According to HSE06, the Cl interstitial in zinc-blende gallium phosphide (atoms exchanged with reservoirs of the pure elements) (remark: a lower state may be missing; not checked against measurements) has a formation energy with Fermi level in mid gap of 2.57 eV, a most stable charge with Fermi level in mid gap of 1 e, a formation energy with Fermi level at valence band top (charge +1) of 1.44 eV and a formation energy with Fermi level at valence band top (charge -1) of 4.66 eV. At the HSE06 level, a B substitutional on Si in zinc-blende silicon carbide (atoms exchanged with reservoirs of the pure elements) (remark: not checked against measurements) shows a formation energy with Fermi level in mid gap of 2.33 eV, a most stable charge with Fermi level in mid gap of -1 e, a formation energy with Fermi level at valence band top (charge 0) of 3.04 eV and a formation energy with Fermi level at valence band top (charge -1) of 3.45 eV. According to r2SCAN with HSE06 band edges, an As substitutional on O in ordered Hf0.5Zr0.5O2 (space group P21) (chemically ordered alloy, host site 2a with 2 Zr/1 Hf/1 O coordination, d_avg = 2.21 Å, Δμ = 0 relative to the pure elements) (remark: not checked against measurements) has a formation energy with Fermi level in mid gap of 9.03 eV and a most stable charge with Fermi level in mid gap of 1 e. According to HSE06, an O substitutional on Se in 2H-molybdenum diselenide (atoms exchanged with reservoirs of the pure elements) (remark: not checked against measurements) has a formation energy with Fermi level in mid gap of -1.02 eV, a most stable charge with Fermi level in mid gap of 0.00 e and a formation energy with Fermi level at valence band top (charge 0) of -1.02 eV. According to rev-vdW-DF2 with HSE06 band edges, Ta on Al's site in In3AlAs4 (space group P-43m) (an ordered alloy, with the pure elements as reservoirs) (remark: not checked against measurements) has a formation energy with Fermi level in mid gap of 2.18 eV and a most stable charge with Fermi level in mid gap of 2 e. At the HSE06 level, a substitutional La impurity in diamond-cubic germanium (space group Fd-3m) (atoms exchanged with reservoirs of the pure elements) (remark: an unsure finite-size correction; a hybrid suits this metal reservoir poorly; not checked against measurements) shows a formation energy with Fermi level in mid gap of 0.92 eV, a most stable charge with Fermi level in mid gap of 1 e, a formation energy with Fermi level at valence band top (charge +1) of 0.54 eV and a formation energy with Fermi level at valence band top (charge -1) of 1.34 eV. At the rev-vdW-DF2 with HSE06 band edges level, the Cu interstitial in zinc-blende indium phosphide (space group F-43m) (atoms exchanged with reservoirs of the pure elements) (remark: a lower state may be missing; not checked against measurements) shows a formation energy with Fermi level in mid gap of 1.06 eV and a most stable charge with Fermi level in mid gap of 1 e. According to rev-vdW-DF2 with HSE06 band edges, a Nb substitutional on Zr in monoclinic zirconia (atoms exchanged with reservoirs of the pure elements) (remark: not checked against measurements) has a formation energy with Fermi level in mid gap of 1.97 eV and a most stable charge with Fermi level in mid gap of 1 e.